Calculated properties

We ran PET-MAD-S 1.6 (machine-learned potential) on Ba3Al4 (space group Immm) and found that its frequency of the lowest Γ-point optical mode (negative values denote imaginary frequencies) is 52.07 1/cm.
We ran GGA-PBEsol on a neutral Fe-on-Ni antisite in FePtPdNi (space group I-4m2) (32-atom cell, from the pure elements) and found that its E_f is 0.0 eV.
When the (001) surface of Ba2PbF6 (space group Immm) (6.4 Å film) is calculated with r²SCAN+rVV10, the electron affinity is 0.3 eV.
We ran r²SCAN on a neutral vacancy on the Bi sublattice in K4CdBi2 (space group R-3m) (periodic cell with 28 atoms) (remark: doubtful) and found that its cell spin magnetic moment is 0.000 μ_B and its maximum spin magnetic moment on a single atom is 0.000 μ_B.
When Hf2ZrNb2S10 (space group P3m1) is calculated with r²SCAN, the density of states N(E) averaged over approximately E_F ± 0.4 eV is 0.304 states/eV per atom.
When a S-on-Te substitution (3-fold site) in Sb4Te3 (space group R-3m) (sublattice concentration 1/12) is calculated with HISS, the computed HOMO-LUMO energy gap ΔE_HL is 0.116 eV.
We ran TM on KNaPH (11-20) (space group P3m1) (14.9 Å thick film) (remark: doubtful: it includes the strain energy of another functional's geometry) and found that its surface energy γ is 0.3 J/m2.
We ran r²SCAN on Ga substituting for Cd in Mg2Ag3Cd3 (space group P-6m2) (1 in 9) (remark: doubtful) and found that its ΔE_sub is 0.1 eV.
We ran r²SCAN on LaCuCoP2 (space group I-4m2) (remark: doubtful: it relaxed to a cell whose proportions differ from the given one's by over 8%) and found that its average volume per atom is 16 Å³/atom.
We ran LDA on a (010) film of Pb3Sn2Se5 (about 9 Å thick ({100} on the underlying cubic axes), with Mg for the outermost Sn) and found that its electron affinity is 4.3 eV.
When ordered PtSe1.5Te0.5 (space group P2_1/m) is calculated with r²SCAN, the density of states N(E) averaged over approximately E_F ± 0.4 eV is 0.293 states/eV per atom.
We ran GGA-PBEsol on TaMo2RuGe8 (space group Pm) and found that its density of states N(E) averaged over approximately E_F ± 0.4 eV is 0.278 states/eV per atom.